Calculated properties

crystal & symmetry & system & theory & remark & result \\
\hline
NiSi2 & Fm-3m & - & r2SCAN meta-GGA & - & D(E) averaged from about 0.4 eV below to about 0.4 eV above E$_{F}$ 0.264 states/eV per atom \\
Mn$_{2}$SSe(11$\bar{2}$0) surface & P3m1 & 8.0 Å thick & vdW-DF2 & not the ground state; doubtful: it includes the strain energy of another functional's geometry & specific surface energy 0.5 J/m^2 \\
Ga$_{3}$SbAs$_{2}$(11$\bar{2}$0) surface & P3m1 & 8.4 Å thick & DFT (PBE) & - & mean nearest-neighbour distance 2.506 angstrom; distance between the top and bottom atomic planes of the slab 7.276 angstrom; shortest interatomic contact 2.459 angstrom \\
Pt$_{3}$Pd$_{2}$(10$\bar{1}$1) surface & R$\bar{3}$m & 7.1 Å thick & DFT (PBE) & - & D(E) averaged from about 0.2 eV below to about 0.2 eV above E$_{F}$ 1.796 states/eV per atom \\
Hf$_{4}$CN$_{3}$(11$\bar{2}$0) surface & R$\bar{3}$m & 6.4 Å thick & r2SCAN meta-GGA & - & D(E) averaged from about 0.2 eV below to about 0.2 eV above E$_{F}$ 0.412 states/eV per atom \\
Cu2Al3 & P-3m1 & (0001) surface, 5.0 Å film & DFT (PBEsol) & - & specific surface energy 1.3 J/m^2 \\
Hf$_{3}$ZrCN(010) surface & Amm2 & 11.3 Å thick & r2SCAN meta-GGA & doubtful: it includes the strain energy of another functional's geometry & specific surface energy 2.3 J/m^2 \\
TiS2 & P-3m1 & sheet, 3 layers & DFT-LDA & doubtful & D(E) averaged from about 0.2 eV below to about 0.2 eV above E$_{F}$ 0.177 states/eV per atom \\
ZrTiAl$_{2}$Sb$_{2}$ & F222 & point defect V$_{Ti}^{×}$, 36-atom supercell & DFT (PBE) & - & average nearest-neighbor outward relaxation at the defect site 0.005 angstrom; maximum host-atom displacement 0.111 angstrom \\
Ta$_{2}$Se$_{8}$I & I422 & point defect Te$_{I}$, sublattice concentration 1/4 & DFT (PBEsol) & doubtful & energy of substitution 1.3 eV \\
MgSnO3 & R32 & - & r2SCAN meta-GGA & - & formation energy from the elements -2.4 eV per atom \\
WMoSi4 & - & (010) film, about 8 Å thick ({001} on the underlying tetragonal axes) & RPBE & doubtful & D(E) averaged from about 0.2 eV below to about 0.2 eV above E$_{F}$ 0.452 states/eV per atom \\